Na2SrCeO4 (#10); r²SCAN; electron effective mass along [010]: 10 m_0
Ba2Au2HgH6 (#12); r²SCAN; electron m* at 2° relative to the c axis: 0.25 m_0; electron effective mass along [010]: 0.53 m_0; me* (2° from a*): 2.8 m_0
Cs2B12Br12 (R-3); r2SCAN+rVV10; in-plane (ab) electron effective mass: 0.74 m_0; electron effective mass along the c axis: 1.2 m_0
Ag2PbMgCl6 (R3); r2SCAN+rVV10; in-plane (ab) electron effective mass: 0.82 m_0; electron effective mass along the c axis: 10 m_0